{"formula": "gas-phase ion-pair formation e⁻ + SiF3(NMe2) → SiF3⁻ + NMe2⁺ (rearranged) + e⁻", "xc": "B2GP-PLYP-D3(BJ)//ωB97X-D3(BJ)", "remark": "not checked against measurements", "thermochemical threshold energy at 0 K [eV]": 7.92}
{"formula": "an O vacancy with added N near the interface of amorphous Al2O3 on amorphous In3GaZn2O8", "case": "2.6 Å into the amorphous In3GaZn2O8 from interface 1", "xc": "r2SCAN", "remark": "one site in one model; the glass itself may hold the carrier; the defect moves or rebonds away from this site; includes a wider rearrangement of the stack; an unsure charge correction; the same calculation in HSE06 missed its lab check", "transition level above valence band of amorphous In3GaZn2O8 (+5/+4) [eV]": 0.68}
{"formula": "gas-phase dissociative ionization e⁻ + GaMePh → GaMe + Ph⁺ + 2 e⁻", "xc": "CCSD(T)//ωB97X-D3(BJ)", "remark": "not checked against measurements", "thermochemical threshold energy at 0 K [eV]": 10.12}
{"formula": "zinc blende GaAs", "sg": "F-43m, cubic", "case": "iron interstitial (Fe_i), net spin 4 μB at charge +2 and 3 μB at charge +1, in a metastable form at charge +1", "xc": "HISS", "remark": "such values missed their lab check", "emission width at 0 K (electron capture at charge +2) [eV]": 0.13, "emission width at 0 K (hole capture at charge +1) [eV]": 0.12}
{"formula": "4H-SiC", "case": "defect pair of a silicon monovacancy and sulfur substituting for carbon (VSi–SC), in its lowest form at each charge", "xc": "DD-r²SCAN", "remark": "the spin is unsure; not checked against measurements", "relaxation volume (charge +1, Fermi level at the valence band top) [Å³]": 8.3, "relaxation volume (charge +1, Fermi level at the conduction band bottom) [Å³]": 8.8, "slope of the formation energy with tensile biaxial strain in the (001) plane (charge +1, Fermi level at the valence band top) [meV/%]": -234, "slope of the formation energy with tensile strain under uniaxial stress along [100] (charge +1, Fermi level at the valence band top, minimum over orientations) [meV/%]": -120, "slope of the formation energy with tensile strain under uniaxial stress along [100] (charge +1, Fermi level at the valence band top, maximum over orientations) [meV/%]": -80}
{"formula": "c-In2O3", "case": "defect pair of fluorine substituting for oxygen and carbon substituting for oxygen (FO–CO), charge -1, C1 symmetry, local vibrational mode: the 2nd highest of 3", "xc": "PBEsol at r²SCAN's lattice", "remark": "its lab check passed, but had no case like this; may lie within the host's longitudinal optical band", "harmonic wavenumber [cm-1]": 641}
{"formula": "O diffusion into the Ru(0001) surface", "case": "the most weakly bound atom of an adsorbed layer of 10.5 O atoms/nm² (6 per cell), with the others left on the surface, from its most stable site up to 2.15 Å deep to that 2.15 to 4.3 Å deep", "xc": "RPBE on rescaled rev-vdW-DF2 geometries", "remark": "not checked against measurements", "overall barrier (without zero-point energy) [eV]": 2.00}
{"formula": "reaction Ir(EtCp)(cod)* + O* → Ir(cyclo[CCH2CH2CHCHCH2CH2CH])(EtCp)* + OH* on Ir(111) precovered with 5.0 O per nm²", "case": "1.61 nm² cell, cod: 1,5-cyclooctadiene", "xc": "rev-vdW-DF2", "remark": "this method missed its lab check on clean surfaces' barriers; a lower path, on which other bonds change too, may exist; only an estimate, as no saddle converged", "activation barrier from the separately adsorbed reactants [eV]": 0.99}
{"formula": "rutile SnO2", "sg": "P42/mnm, tetragonal", "case": "defect pair of a hydrogen interstitial and zinc substituting for tin (H_i–Zn_Sn), charge 0, spin 1/2, about C1 symmetry, nucleus: Sn with 6 O at 2.05 to 2.08 Å, 4.8 Å from the atom with the most spin", "xc": "HSE06", "remark": "the isotropic part lacks core polarization", "isotropic ¹¹⁹Sn hyperfine coupling a [MHz]": 12.3, "axial ¹¹⁹Sn hyperfine coupling b (A∥ = a + 2b) [MHz]": -0.83}
{"formula": "CuAu-I ordered In0.5Ga0.5As", "sg": "P-4m2, tetragonal", "case": "ruthenium substituting for gallium (RuGa), In and Ga in alternate (001) planes (the real alloy is mostly random), charge +1, atom: Ga with 4 As at 2.47 to 2.53 Å, 4.1 Å from the defect", "xc": "r2SCAN", "Bader charge of Ga (ground state) [e]": 0.66, "change in the Bader charge of Ga (from the perfect crystal) [e]": -0.02}
{"formula": "beta-Si3N4", "case": "iron interstitial (Fe_i), neutral, 2 unpaired electrons", "xc": "HSE06 (partly with r²SCAN force constants) + T-matrix", "remark": "not checked against measurements; leaves out scattering by the defect's spin or reorientation; this method makes the pure crystal's conductivity far too high", "lowest resonant phonon-scattering frequency (sharp or broad, from the scattering phase shifts) [THz]": 2.6}
{"formula": "α-Al2O3", "sg": "R-3c, rhombohedral", "case": "defect pair of zirconium substituting for aluminum and calcium substituting for aluminum (ZrAl–CaAl), charge +2, spin 1, about C1 symmetry, nucleus: Al with 6 O at 1.80 to 2.03 Å, 1.97 Å from the atom with the most spin, mean of 2 alike", "xc": "DD-PBE0 on HSE06 geometries", "remark": "the isotropic part lacks core polarization", "isotropic ²⁷Al hyperfine coupling a [MHz]": -8.64, "axial ²⁷Al hyperfine coupling b (A∥ = a + 2b) [MHz]": -0.29}
{"formula": "alpha-quartz SiO2", "sg": "P3221", "case": "Mg on Si's site next to S on O's site, charge +1, spin 1/2, about C1 symmetry, nucleus: S with 1 O at 1.59 Å and 1 Si at 2.32 Å, part of the defect and with the most spin", "xc": "PBEsol on HSE06 geometries", "remark": "this charge is never the stable one; the isotropic part lacks core polarization", "isotropic ³³S hyperfine coupling a [MHz]": 36.5, "axial ³³S hyperfine coupling b (A∥ = a + 2b) [MHz]": 68.6}
{"formula": "amorphous InGaZnO4 of low density (4.75 g/cm³)", "case": "O atom (of a hydroxyl; neighbours Zn at 1.98 Å (which has 4 O), Zn at 2.10 Å (3 O), In at 2.54 Å (6 O); H at 0.966 Å; 0.97 Å from the defect) at interstitial H (charge -1; as a hydroxyl; nearest metals Zn at 2.6 Å, Zn at 2.7 Å, In at 3.0 Å, Ga at 3.5 Å and In at 3.8 Å)", "xc": "LAK ΔSCF on r²SCAN geometries", "remark": "a learned potential made the glass; the structure isn't a minimum in HSE06; metals trap two of the electrons, and in HSE06 such forms are almost never as stable as charge +1; includes a lasting rearrangement of the glass; without the cell's charged background, about 0.2 eV higher per unit of positive charge", "core-level O 1s binding-energy shift (relative to its element's mean in the defect-free film) [eV]": 1.47}
{"formula": "reaction Rh(C2H4)2(Cp)* → Rh(C2H4)2* + (Cp)* on Rh(211) precovered with 1.7 (Cp) per nm²", "case": "1.78 nm² cell", "xc": "rev-vdW-DF2", "remark": "this method missed its lab check on clean surfaces' barriers; the saddle has no imaginary mode on a rigid slab; the search may have missed a lower arrangement of the layer; the saddle is mainly another motion than the bond's breaking", "energy of the transition state relative to the gas-phase reactant [eV]": -2.44}
{"formula": "Ga–P oxidation by H2O2(aq) in GaP modeled as the Ga(OH)2(H2O)-PH2 cluster", "case": "1 further explicit water, etchant at 1 mol/L, multistep oxidation", "xc": "r²SCAN-D4/SMD//B3LYP-D4", "remark": "this method missed its lab check; the change with temperature is unreliable; B3LYP-D4 and ωB97M-V disagree, so the saddle may be misplaced; the metal has fewer neighbors than in many solids, so may react far more easily than its film; the metal may hold too few waters; ωB97M-V's barriers on metals are below measured ones", "log10 of the Eyring rate per bond in s⁻¹ (80 °C, 1 mol/L of etchant)": 3.8}
{"formula": "SiO2 on Si3N4", "case": "added Cl atom (bonded to 2 Si at 2.12 to 2.20 Å with an angle of 102°; 1.9 Å into the amorphous SiO2 from the interface) at an N vacancy with added Cl (charge +2; 1.9 Å into the amorphous SiO2 from the interface) in a stack", "xc": "HSE06", "remark": "one small model of the interface; atoms move off their sites", "intrinsic-atomic-orbital (IAO) charge of Cl (ground state) [e]": -0.09}
{"formula": "monoclinic HfO2", "case": "defect pair of a nitrogen interstitial and tin substituting for hafnium (N_i–Sn_Hf), in its lowest form at each charge", "xc": "HSE06", "remark": "not checked against measurements", "lowest principal value of the elastic dipole (positive if it expands the crystal) (charge -3, Fermi level at the valence band top) [eV]": -1.7, "middle principal value of the elastic dipole (positive if it expands the crystal) (charge -3, Fermi level at the valence band top) [eV]": 4.7, "highest principal value of the elastic dipole (positive if it expands the crystal) (charge -3, Fermi level at the valence band top) [eV]": 19.5}
{"formula": "zinc blende Si0.5Ge0.5", "case": "iron substituting for silicon (FeSi), an ordered alloy, charge 0, spin 2, about C3v symmetry, nucleus: Si with 4 Ge at 2.40 to 2.42 Å, 3.92 Å from the atom with the most spin, mean of 3 alike", "xc": "DD-PBE0 on HSE06 geometries", "net spin on the atom (in its Voronoi cell) [electrons]": 0.014}
{"formula": "Au", "sg": "Fm-3m, cubic", "case": "freestanding 0.71 nm (111) film, 3 atomic layers, with 6.8 F atoms/nm² adsorbed in an ordered layer on the top face", "xc": "r2SCAN", "remark": "not checked against measurements", "adsorption energy per F atom (against ½ F2, negative if bound, without zero-point energy) [eV]": -1.79}
{"formula": "gaseous SbCl2(NEt2)", "case": "name: dichloro(diethylamido)antimony", "xc": "binary-encounter-Bethe (BEB) theory on Hartree-Fock orbitals with an ωB97M-V threshold", "remark": "not checked against measurements", "electron-impact ionization rate coefficient (Maxwellian electrons, kT = 2 eV) [m³/s]": 5.5e-16, "electron-impact ionization rate coefficient (Maxwellian electrons, kT = 3 eV) [m³/s]": 4.4e-15, "electron-impact ionization rate coefficient (Maxwellian electrons, kT = 5 eV) [m³/s]": 2.9e-14, "electron-impact ionization rate coefficient (Maxwellian electrons, kT = 10 eV) [m³/s]": 1.6e-13}
{"formula": "beta-Ga2O3", "sg": "C2/m, monoclinic", "case": "defect pair of an oxygen monovacancy and carbon substituting for oxygen (VO–CO), on the O site with 3 Ga neighbours at a mean 1.91 Å and the O site with 4 Ga neighbours at a mean 2.01 Å, net spin 1 μB at charge -1 and 0 μB at charge -2, in a metastable form at charge -2", "xc": "DD-r²SCAN", "remark": "one charge is never the lowest (negative U)", "transition level above valence band (-1/-2) [eV]": 4.75, "transition level below conduction band (-1/-2) [eV]": 0.79}
{"formula": "Mo(110)-(2×1)-O (θ = 1/2, 3-fold hollow sites)", "case": "N atom (in C4H10N; bonded to 2 C, and to 2 Mo of the surface) of reacted Hf(NEt2)4 (split into C12H30HfN3 (on O) and C4H10N (on Mo)), coverage 0.55 per nm²", "xc": "RPBE ΔSCF on r²SCAN+rVV10 geometries", "remark": "not checked against measurements; other products may be lower", "core-level N 1s binding-energy shift (relative to N bonded to 2 C and Hf in gaseous Hf(NEt2)4, after adding the adsorbate-free surface's work function) [eV]": 0.50}
{"formula": "monoclinic ZrO2", "sg": "P21/c, monoclinic", "case": "gallium substituting for zirconium (GaZr), net spin 1 μB at charge 0 and 0 μB at charge -1", "xc": "r²SCAN + one-dimensional multiphonon theory with HSE06 coupling", "remark": "the same atoms are lower as another defect; the host also self-traps holes; from an extrapolated curve; such values missed their lab check badly, and real capture can be far faster", "direct multiphonon capture cross-section at 300 K (hole capture at charge -1) [cm²]": 4.3e-15}